Relaxed structures from a DFT study of As substituting for Si at the coincidence interface of tetragonal MoSi2(110) with two sheets of graphene

They can include metastable forms and reference structures, such as a clean host or a free molecule. Learned potentials proposed many of the starting structures, and made any amorphous part.

A periodic cell (AsC52Mo24Si47), relaxed in r2SCAN+rVV10 with the first 38 atoms held:
124
Lattice="9.0194 0 0 4.4882 7.8234 0 0.1431 -0.2157 21.3268" pbc="T T T"
C 0.229 -0.022 15.705
C 7.858 0.377 15.692
C 2.656 0.578 15.69
C 1.267 0.98 15.689
C 5.082 1.182 15.696
C 3.694 1.58 15.695
C 7.508 1.781 15.691
C 6.119 2.185 15.692
C 9.935 2.381 15.688
C 8.547 2.784 15.687
C 3.344 2.985 15.715
C 10.973 3.387 15.701
C 5.771 3.59 15.687
C 4.384 3.991 15.701
C 8.198 4.189 15.678
C 6.811 4.592 15.677
C 10.623 4.79 15.678
C 9.237 5.19 15.684
C 4.03 5.392 15.701
C 11.661 5.792 15.689
C 6.461 5.994 15.694
C 5.07 6.396 15.718
C 8.884 6.595 15.711
C 7.495 6.999 15.694
C 11.312 7.197 15.695
C 9.923 7.601 15.713
Si 2.821 0.325 19.046
Si 11.767 5.507 19.044
Si 7.336 0.313 19.058
Si 5.017 1.593 19.059
Si 9.534 1.587 19.059
Mo 2.789 2.919 19.106
Mo 7.305 2.905 19.115
Si 5.071 4.234 19.056
Si 9.578 4.234 19.067
Si 7.263 5.503 19.064
Mo 5.035 6.819 19.105
Mo 9.533 6.828 19.109
Si 2.663 0.525 2.221
Si 7.169 0.522 2.228
Si 4.899 1.821 2.225
Si 9.406 1.819 2.226
Mo 2.647 3.126 2.233
Mo 7.156 3.127 2.234
Si 4.903 4.434 2.229
Si 9.415 4.436 2.229
Si 7.141 5.729 2.227
Si 11.651 5.73 2.229
Mo 4.886 7.036 2.226
Mo 9.399 7.04 2.232
Si 5.989 7.675 4.433
Mo 3.777 1.169 4.491
Mo 8.291 1.169 4.493
Si 1.523 2.487 4.481
Si 6.038 2.479 4.485
Si 3.765 3.773 4.489
Si 8.275 3.774 4.488
Mo 6.022 5.086 4.494
Mo 10.535 5.083 4.492
Si 3.768 6.389 4.495
Si 8.287 6.381 4.481
Si 10.518 7.686 4.489
Mo 2.645 3.123 6.734
Mo 7.157 3.127 6.73
Mo 4.883 7.036 6.738
Mo 9.398 7.036 6.734
As 2.663 0.522 6.775
Si 7.183 0.516 6.777
Si 4.938 1.84 6.777
Si 9.361 1.85 6.779
Si 4.903 4.449 6.775
Si 9.43 4.443 6.779
Si 7.143 5.673 6.78
Si 11.649 5.728 6.778
Mo 3.788 1.161 8.912
Mo 8.288 1.18 8.933
Mo 6.011 5.083 8.93
Mo 10.54 5.08 8.934
Si 1.551 2.501 9.028
Si 6.061 2.492 9.007
Si 3.745 3.753 9.008
Si 8.247 3.767 9.018
Si 8.31 6.386 9.025
Si 12.799 6.402 9.013
Si 10.5 7.672 9.009
Si 5.94 7.648 9.097
C 0.237 -0.072 12.391
C 4.051 0.13 12.392
C 2.662 0.533 12.391
C 6.478 0.73 12.393
C 5.09 1.133 12.395
C 8.906 1.333 12.374
C 7.516 1.735 12.383
C 2.314 1.938 12.395
C 9.945 2.338 12.383
C 4.741 2.537 12.401
C 3.353 2.94 12.401
C 7.167 3.139 12.399
C 5.78 3.538 12.394
C 9.592 3.74 12.377
C 8.204 4.14 12.389
C 3.003 4.342 12.384
C 10.631 4.744 12.365
C 5.428 4.943 12.372
C 4.038 5.347 12.386
C 7.855 5.546 12.388
C 6.466 5.949 12.377
C 10.279 6.149 12.38
C 8.89 6.549 12.393
C 12.706 6.749 12.391
C 11.317 7.152 12.393
C 6.113 7.353 12.389
Mo 3.921 0.958 21.315
Mo 8.432 0.954 21.317
Si 1.68 2.269 21.272
Si 6.19 2.268 21.273
Si 3.899 3.555 21.272
Si 8.409 3.553 21.276
Mo 6.165 4.867 21.318
Mo 10.676 4.868 21.316
Si 3.921 6.179 21.267
Si 8.432 6.182 21.274
Si 6.143 7.465 21.27
Si 10.651 7.465 21.273

A periodic cell (AsC52Mo24Si47), relaxed in r2SCAN+rVV10 with the first 38 atoms held:
124
Lattice="9.0194 0 0 4.4882 7.8234 0 0.1431 -0.2157 21.3268" pbc="T T T"
C 0.229 -0.022 15.705
C 7.858 0.377 15.692
C 2.656 0.578 15.69
C 1.267 0.98 15.689
C 5.082 1.182 15.696
C 3.694 1.58 15.695
C 7.508 1.781 15.691
C 6.119 2.185 15.692
C 9.935 2.381 15.688
C 8.547 2.784 15.687
C 3.344 2.985 15.715
C 10.973 3.387 15.701
C 5.771 3.59 15.687
C 4.384 3.991 15.701
C 8.198 4.189 15.678
C 6.811 4.592 15.677
C 10.623 4.79 15.678
C 9.237 5.19 15.684
C 4.03 5.392 15.701
C 11.661 5.792 15.689
C 6.461 5.994 15.694
C 5.07 6.396 15.718
C 8.884 6.595 15.711
C 7.495 6.999 15.694
C 11.312 7.197 15.695
C 9.923 7.601 15.713
Si 2.821 0.325 19.046
Si 11.767 5.507 19.044
Si 7.336 0.313 19.058
Si 5.017 1.593 19.059
Si 9.534 1.587 19.059
Mo 2.789 2.919 19.106
Mo 7.305 2.905 19.115
Si 5.071 4.234 19.056
Si 9.578 4.234 19.067
Si 7.263 5.503 19.064
Mo 5.035 6.819 19.105
Mo 9.533 6.828 19.109
Si 2.661 0.522 2.228
Si 7.17 0.522 2.23
Si 4.899 1.819 2.231
Si 9.408 1.818 2.229
Mo 2.647 3.126 2.227
Mo 7.157 3.126 2.23
Si 4.905 4.433 2.231
Si 9.414 4.433 2.231
Si 7.143 5.729 2.23
Si 11.653 5.73 2.228
Mo 4.891 7.037 2.229
Mo 9.401 7.038 2.227
Mo 3.781 1.169 4.483
Mo 8.286 1.175 4.487
Si 1.527 2.476 4.482
Si 6.041 2.478 4.496
Si 3.769 3.772 4.486
Si 8.274 3.772 4.495
Mo 6.027 5.075 4.488
Mo 10.534 5.08 4.484
Si 3.773 6.389 4.485
Si 8.281 6.387 4.483
Si 6.011 7.686 4.485
Si 10.521 7.686 4.487
Mo 2.648 3.124 6.714
Mo 4.893 7.038 6.713
Mo 9.403 7.033 6.715
Si 2.671 0.524 6.755
Si 7.18 0.521 6.775
Si 4.892 1.81 6.768
Si 9.405 1.811 6.766
Mo 7.147 3.119 6.772
Si 4.908 4.44 6.773
Si 9.427 4.438 6.754
Si 7.134 5.727 6.767
Si 11.652 5.726 6.763
Mo 3.785 1.157 8.914
Mo 8.328 1.159 8.928
Mo 6.017 5.119 8.927
Mo 10.536 5.077 8.919
Si 1.564 2.472 8.98
Si 3.695 3.792 8.985
Si 8.34 3.811 8.977
Si 3.808 6.418 8.992
Si 8.291 6.407 8.976
Si 10.508 7.606 8.988
Si 6.018 7.688 8.969
As 6.108 2.516 9.225
C 0.188 -0.077 12.368
C 4.003 0.124 12.371
C 2.614 0.527 12.369
C 6.43 0.724 12.383
C 5.042 1.127 12.383
C 8.858 1.327 12.357
C 7.467 1.729 12.377
C 2.265 1.933 12.378
C 9.897 2.332 12.368
C 4.692 2.532 12.398
C 3.305 2.934 12.392
C 7.118 3.133 12.397
C 5.731 3.533 12.395
C 9.544 3.734 12.367
C 8.156 4.134 12.377
C 2.954 4.337 12.377
C 10.583 4.737 12.355
C 5.378 4.937 12.362
C 3.989 5.34 12.376
C 7.806 5.54 12.369
C 6.418 5.943 12.355
C 10.231 6.143 12.364
C 8.842 6.542 12.374
C 12.658 6.743 12.375
C 11.269 7.145 12.378
C 6.065 7.347 12.366
Mo 3.921 0.957 21.312
Mo 8.433 0.953 21.314
Si 1.68 2.269 21.275
Si 6.19 2.267 21.277
Si 3.9 3.555 21.275
Si 8.409 3.553 21.279
Mo 6.166 4.867 21.315
Mo 10.676 4.867 21.313
Si 3.923 6.179 21.273
Si 8.432 6.181 21.277
Si 6.144 7.465 21.273
Si 10.652 7.465 21.275

A periodic cell (AsC52Mo24Si47), relaxed in r2SCAN+rVV10 with the first 38 atoms held:
124
Lattice="9.0194 0 0 4.4882 7.8234 0 0.1431 -0.2157 21.3268" pbc="T T T"
C 0.229 -0.022 15.705
C 7.858 0.377 15.692
C 2.656 0.578 15.69
C 1.267 0.98 15.689
C 5.082 1.182 15.696
C 3.694 1.58 15.695
C 7.508 1.781 15.691
C 6.119 2.185 15.692
C 9.935 2.381 15.688
C 8.547 2.784 15.687
C 3.344 2.985 15.715
C 10.973 3.387 15.701
C 5.771 3.59 15.687
C 4.384 3.991 15.701
C 8.198 4.189 15.678
C 6.811 4.592 15.677
C 10.623 4.79 15.678
C 9.237 5.19 15.684
C 4.03 5.392 15.701
C 11.661 5.792 15.689
C 6.461 5.994 15.694
C 5.07 6.396 15.718
C 8.884 6.595 15.711
C 7.495 6.999 15.694
C 11.312 7.197 15.695
C 9.923 7.601 15.713
Si 2.821 0.325 19.046
Si 11.767 5.507 19.044
Si 7.336 0.313 19.058
Si 5.017 1.593 19.059
Si 9.534 1.587 19.059
Mo 2.789 2.919 19.106
Mo 7.305 2.905 19.115
Si 5.071 4.234 19.056
Si 9.578 4.234 19.067
Si 7.263 5.503 19.064
Mo 5.035 6.819 19.105
Mo 9.533 6.828 19.109
Si 2.656 0.521 2.229
Si 7.165 0.521 2.23
Si 4.894 1.818 2.228
Si 9.404 1.817 2.227
Mo 2.642 3.126 2.229
Mo 7.153 3.125 2.227
Si 4.901 4.433 2.229
Si 9.41 4.434 2.231
Si 7.139 5.73 2.232
Si 11.648 5.73 2.229
Mo 4.887 7.037 2.227
Mo 9.396 7.037 2.229
Mo 3.777 1.163 4.486
Mo 8.283 1.169 4.483
Si 1.522 2.477 4.484
Si 6.031 2.476 4.481
Si 3.761 3.773 4.485
Si 8.271 3.775 4.487
Mo 6.019 5.081 4.484
Mo 10.524 5.085 4.487
Si 3.764 6.387 4.482
Si 8.279 6.389 4.496
Si 6.006 7.683 4.486
Si 10.511 7.682 4.493
Si 7.176 0.526 6.749
Mo 2.641 3.124 6.712
Mo 7.15 3.123 6.715
Mo 4.882 7.036 6.715
Si 2.657 0.524 6.77
Si 4.883 1.813 6.762
Si 9.399 1.816 6.761
Si 4.905 4.437 6.755
Si 9.415 4.431 6.777
Si 7.126 5.721 6.771
Si 11.64 5.72 6.769
Mo 9.385 7.027 6.768
Mo 3.775 1.193 8.918
Mo 8.282 1.175 8.915
Mo 6.005 5.078 8.92
Mo 10.561 5.059 8.934
Si 1.563 2.499 8.984
Si 6.036 2.5 8.971
Si 8.242 3.699 8.998
Si 3.763 3.77 8.969
Si 3.79 6.383 8.988
Si 5.925 7.704 8.983
Si 10.579 7.719 8.962
As 8.343 6.419 9.23
C 10.694 4.794 12.347
C 0.3 -0.022 12.373
C 4.116 0.18 12.397
C 2.726 0.582 12.381
C 6.542 0.781 12.392
C 5.153 1.183 12.396
C 8.97 1.383 12.355
C 7.578 1.785 12.372
C 2.377 1.988 12.377
C 10.008 2.388 12.363
C 4.804 2.587 12.391
C 3.417 2.99 12.384
C 7.229 3.188 12.384
C 5.843 3.588 12.377
C 9.655 3.79 12.357
C 8.267 4.191 12.373
C 3.066 4.392 12.365
C 5.491 4.994 12.353
C 4.101 5.397 12.369
C 7.918 5.597 12.383
C 6.529 5.999 12.364
C 10.342 6.201 12.378
C 8.954 6.6 12.401
C 12.769 6.799 12.378
C 11.38 7.202 12.389
C 6.176 7.403 12.375
Mo 3.918 0.957 21.312
Mo 8.43 0.953 21.313
Si 1.678 2.268 21.274
Si 6.188 2.267 21.276
Si 3.898 3.555 21.274
Si 8.408 3.553 21.278
Mo 6.164 4.866 21.314
Mo 10.674 4.867 21.313
Si 3.921 6.179 21.273
Si 8.43 6.181 21.277
Si 6.142 7.465 21.273
Si 10.65 7.465 21.276

A slab (AsC52Mo24Si47), relaxed in r2SCAN+rVV10 with the first 38 atoms held:
124
Lattice="9.0194 0 0 4.4882 7.8234 0 0 0 30.99" pbc="T T F"
C 7.858 0.377 9.85
C 2.656 0.578 9.848
C 1.267 0.98 9.848
C 7.508 1.781 9.849
C 9.935 2.381 9.847
C 8.547 2.784 9.845
C 5.771 3.59 9.845
C 8.198 4.189 9.836
C 6.811 4.592 9.836
C 10.623 4.79 9.837
C 9.237 5.19 9.842
C 11.661 5.792 9.847
C 5.082 1.182 9.855
C 3.694 1.58 9.854
C 6.119 2.185 9.851
C 3.344 2.985 9.873
C 1.954 3.387 9.86
C 4.384 3.991 9.859
C 4.03 5.392 9.86
C 6.461 5.994 9.852
C 5.07 6.396 9.876
C 8.884 6.595 9.87
C 7.495 6.999 9.852
C 11.312 7.197 9.853
C 9.923 7.601 9.871
C 4.717 7.801 9.863
Si 2.821 0.325 13.205
Si 7.336 0.313 13.216
Si 5.017 1.593 13.217
Si 9.534 1.587 13.218
Si 5.071 4.234 13.215
Si 9.578 4.234 13.225
Si 7.263 5.503 13.223
Si 11.767 5.507 13.202
Mo 2.789 2.919 13.265
Mo 7.305 2.905 13.273
Mo 5.035 6.819 13.263
Mo 9.533 6.828 13.267
C 4.02 0.156 6.486
C 2.631 0.558 6.486
C 6.447 0.758 6.486
C 5.058 1.16 6.486
C 8.873 1.36 6.486
C 7.485 1.761 6.486
C 2.28 1.962 6.486
C 9.911 2.363 6.486
C 4.707 2.564 6.486
C 3.319 2.965 6.487
C 7.134 3.165 6.485
C 5.745 3.567 6.486
C 9.56 3.767 6.485
C 8.172 4.169 6.485
C 2.968 4.369 6.487
C 10.599 4.77 6.486
C 5.394 4.971 6.486
C 4.006 5.372 6.487
C 7.821 5.572 6.486
C 6.433 5.974 6.486
C 10.248 6.174 6.486
C 8.859 6.576 6.487
C 12.674 6.776 6.487
C 11.286 7.178 6.487
C 6.082 7.378 6.486
C 4.693 7.779 6.487
Si 1.679 2.269 15.435
Si 6.189 2.268 15.437
Si 3.899 3.556 15.435
Si 8.409 3.554 15.438
Si 3.922 6.18 15.432
Si 8.431 6.182 15.437
Si 6.143 7.466 15.433
Si 10.652 7.466 15.435
Mo 3.92 0.958 15.47
Mo 8.432 0.954 15.472
Mo 6.166 4.867 15.473
Mo 10.676 4.868 15.471
Si 2.802 0.308 17.715
Si 7.313 0.308 17.716
Si 5.042 1.605 17.719
Si 9.55 1.604 17.718
Mo 2.789 2.912 17.713
Mo 7.299 2.912 17.715
Si 5.047 4.219 17.717
Si 9.556 4.219 17.719
Si 7.285 5.515 17.719
Si 11.794 5.516 17.717
Mo 5.033 6.823 17.714
Mo 9.542 6.824 17.712
Mo 3.922 0.956 19.966
Mo 8.43 0.961 19.97
Si 1.667 2.264 19.977
Si 6.185 2.267 19.991
Si 3.909 3.561 19.971
Si 8.414 3.558 19.983
Mo 6.169 4.864 19.97
Mo 10.673 4.867 19.97
Si 3.913 6.175 19.975
Si 8.422 6.173 19.977
Si 6.151 7.471 19.974
Si 10.663 7.472 19.971
Si 5.026 1.596 22.234
Mo 2.789 2.911 22.201
Si 11.782 5.509 22.243
Mo 5.031 6.822 22.197
Mo 9.542 6.825 22.201
Si 2.804 0.309 22.25
Si 7.324 0.31 22.253
Si 9.54 1.599 22.265
Mo 7.304 2.915 22.255
Si 5.054 4.229 22.253
Si 9.563 4.224 22.261
Si 7.275 5.509 22.266
Mo 8.433 0.915 24.408
Mo 3.926 0.959 24.397
Si 6.115 2.227 24.443
Mo 6.131 4.889 24.408
Mo 10.668 4.864 24.399
Si 1.742 2.241 24.481
Si 3.877 3.574 24.473
Si 3.903 6.169 24.464
Si 8.44 6.25 24.481
Si 6.111 7.448 24.484
Si 10.659 7.438 24.473
As 8.331 3.51 24.887

A slab (AsC52Mo24Si47), relaxed in r2SCAN+rVV10 with the first 38 atoms held:
124
Lattice="9.0194 0 0 4.4882 7.8234 0 0 0 30.99" pbc="T T F"
C 7.858 0.377 9.85
C 2.656 0.578 9.848
C 1.267 0.98 9.848
C 7.508 1.781 9.849
C 9.935 2.381 9.847
C 8.547 2.784 9.845
C 5.771 3.59 9.845
C 8.198 4.189 9.836
C 6.811 4.592 9.836
C 10.623 4.79 9.837
C 9.237 5.19 9.842
C 11.661 5.792 9.847
C 5.082 1.182 9.855
C 3.694 1.58 9.854
C 6.119 2.185 9.851
C 3.344 2.985 9.873
C 1.954 3.387 9.86
C 4.384 3.991 9.859
C 4.03 5.392 9.86
C 6.461 5.994 9.852
C 5.07 6.396 9.876
C 8.884 6.595 9.87
C 7.495 6.999 9.852
C 11.312 7.197 9.853
C 9.923 7.601 9.871
C 4.717 7.801 9.863
Si 2.821 0.325 13.205
Si 7.336 0.313 13.216
Si 5.017 1.593 13.217
Si 9.534 1.587 13.218
Si 5.071 4.234 13.215
Si 9.578 4.234 13.225
Si 7.263 5.503 13.223
Si 11.767 5.507 13.202
Mo 2.789 2.919 13.265
Mo 7.305 2.905 13.273
Mo 5.035 6.819 13.263
Mo 9.533 6.828 13.267
C 4.045 0.155 6.486
C 2.656 0.556 6.486
C 6.471 0.756 6.486
C 5.083 1.158 6.486
C 8.898 1.358 6.486
C 7.51 1.76 6.486
C 2.305 1.96 6.486
C 9.936 2.362 6.485
C 4.732 2.562 6.486
C 3.344 2.963 6.487
C 7.159 3.164 6.485
C 5.77 3.565 6.486
C 9.585 3.765 6.485
C 8.197 4.167 6.485
C 2.993 4.367 6.486
C 10.624 4.769 6.486
C 5.419 4.969 6.486
C 4.031 5.371 6.487
C 7.846 5.571 6.485
C 6.458 5.972 6.486
C 10.273 6.173 6.486
C 8.884 6.574 6.486
C 12.699 6.775 6.487
C 11.311 7.176 6.487
C 6.106 7.376 6.486
C 4.718 7.778 6.487
Si 1.679 2.27 15.433
Si 6.19 2.268 15.434
Si 3.899 3.556 15.433
Si 8.409 3.554 15.436
Si 3.921 6.179 15.427
Si 8.432 6.182 15.435
Si 6.143 7.466 15.431
Si 10.652 7.466 15.433
Mo 3.921 0.958 15.473
Mo 8.432 0.954 15.475
Mo 6.166 4.867 15.476
Mo 10.676 4.868 15.474
Si 2.806 0.31 17.71
Si 7.312 0.307 17.717
Si 5.042 1.606 17.714
Si 9.549 1.605 17.715
Mo 2.79 2.912 17.718
Mo 7.299 2.912 17.72
Si 5.046 4.22 17.718
Si 9.558 4.221 17.717
Si 7.285 5.514 17.716
Si 11.794 5.516 17.718
Mo 5.03 6.821 17.711
Mo 9.543 6.825 17.717
Si 6.132 7.46 19.923
Mo 3.92 0.955 19.975
Mo 8.435 0.954 19.977
Si 1.666 2.274 19.972
Si 6.181 2.265 19.976
Si 3.907 3.559 19.981
Si 8.417 3.56 19.978
Mo 6.166 4.872 19.978
Mo 10.677 4.869 19.976
Si 3.912 6.174 19.986
Si 8.431 6.168 19.973
Si 10.661 7.472 19.98
Mo 2.789 2.91 22.223
Mo 7.3 2.913 22.217
Mo 5.028 6.821 22.224
Mo 9.541 6.825 22.223
As 2.807 0.311 22.267
Si 7.327 0.302 22.266
Si 5.08 1.627 22.27
Si 9.502 1.634 22.269
Si 5.049 4.235 22.266
Si 9.575 4.23 22.266
Si 7.286 5.459 22.269
Si 11.791 5.514 22.264
Mo 3.926 0.959 24.402
Mo 8.43 0.957 24.411
Mo 6.166 4.866 24.411
Mo 10.68 4.87 24.41
Si 1.69 2.286 24.534
Si 6.205 2.278 24.519
Si 3.889 3.545 24.517
Si 8.397 3.548 24.509
Si 3.926 6.183 24.504
Si 8.453 6.182 24.534
Si 10.64 7.463 24.517
Si 6.085 7.433 24.616

A slab (C52Mo24Si48), relaxed in r2SCAN+rVV10 with the first 38 atoms held:
124
Lattice="9.0194 0 0 4.4882 7.8234 0 0 0 30.99" pbc="T T F"
C 7.858 0.377 9.85
C 2.656 0.578 9.848
C 1.267 0.98 9.848
C 7.508 1.781 9.849
C 9.935 2.381 9.847
C 8.547 2.784 9.845
C 5.771 3.59 9.845
C 8.198 4.189 9.836
C 6.811 4.592 9.836
C 10.623 4.79 9.837
C 9.237 5.19 9.842
C 11.661 5.792 9.847
C 5.082 1.182 9.855
C 3.694 1.58 9.854
C 6.119 2.185 9.851
C 3.344 2.985 9.873
C 1.954 3.387 9.86
C 4.384 3.991 9.859
C 4.03 5.392 9.86
C 6.461 5.994 9.852
C 5.07 6.396 9.876
C 8.884 6.595 9.87
C 7.495 6.999 9.852
C 11.312 7.197 9.853
C 9.923 7.601 9.871
C 4.717 7.801 9.863
Si 2.821 0.325 13.205
Si 7.336 0.313 13.216
Si 5.017 1.593 13.217
Si 9.534 1.587 13.218
Si 5.071 4.234 13.215
Si 9.578 4.234 13.225
Si 7.263 5.503 13.223
Si 11.767 5.507 13.202
Mo 2.789 2.919 13.265
Mo 7.305 2.905 13.273
Mo 5.035 6.819 13.263
Mo 9.533 6.828 13.267
C 4.134 0.132 6.489
C 2.746 0.533 6.489
C 6.561 0.734 6.489
C 5.172 1.135 6.489
C 8.987 1.336 6.489
C 7.599 1.737 6.489
C 2.395 1.937 6.489
C 10.026 2.339 6.489
C 4.821 2.539 6.489
C 3.433 2.941 6.49
C 7.248 3.141 6.488
C 5.86 3.542 6.489
C 9.675 3.743 6.488
C 8.286 4.144 6.488
C 3.082 4.345 6.489
C 10.713 4.746 6.489
C 5.509 4.946 6.489
C 4.12 5.348 6.49
C 7.935 5.548 6.488
C 6.547 5.95 6.489
C 10.362 6.15 6.489
C 8.973 6.551 6.489
C 12.789 6.752 6.49
C 11.4 7.153 6.489
C 6.196 7.354 6.489
C 4.807 7.755 6.49
Si 1.679 2.27 15.435
Si 6.189 2.268 15.436
Si 3.9 3.556 15.434
Si 8.409 3.554 15.438
Si 3.923 6.18 15.432
Si 8.432 6.182 15.436
Si 6.144 7.466 15.433
Si 10.652 7.466 15.434
Mo 3.921 0.958 15.471
Mo 8.432 0.954 15.472
Mo 6.166 4.868 15.473
Mo 10.676 4.869 15.472
Si 2.803 0.309 17.717
Si 7.313 0.308 17.717
Si 5.041 1.605 17.717
Si 9.551 1.604 17.717
Mo 2.789 2.913 17.713
Mo 7.299 2.912 17.713
Si 5.047 4.22 17.718
Si 9.557 4.22 17.717
Si 7.285 5.516 17.718
Si 11.795 5.516 17.717
Mo 5.034 6.824 17.713
Mo 9.543 6.824 17.713
Mo 3.922 0.956 19.97
Mo 8.432 0.957 19.97
Si 1.671 2.264 19.976
Si 6.181 2.264 19.976
Si 3.908 3.56 19.976
Si 8.418 3.56 19.976
Mo 6.166 4.868 19.97
Mo 10.676 4.868 19.97
Si 3.915 6.176 19.976
Si 8.425 6.176 19.976
Si 6.152 7.472 19.975
Si 10.662 7.472 19.976
Mo 2.79 2.912 22.215
Mo 7.299 2.912 22.215
Mo 5.034 6.824 22.215
Mo 9.543 6.824 22.215
Si 2.813 0.314 22.255
Si 7.323 0.314 22.255
Si 5.032 1.599 22.255
Si 9.541 1.599 22.255
Si 5.057 4.226 22.255
Si 9.567 4.226 22.255
Si 7.276 5.511 22.255
Si 11.786 5.511 22.255
Mo 3.922 0.957 24.409
Mo 8.432 0.957 24.409
Mo 6.167 4.868 24.409
Mo 10.676 4.868 24.409
Si 1.691 2.276 24.488
Si 6.201 2.276 24.488
Si 3.888 3.549 24.489
Si 8.398 3.549 24.489
Si 3.935 6.188 24.488
Si 8.445 6.188 24.488
Si 6.132 7.46 24.489
Si 10.642 7.46 24.489
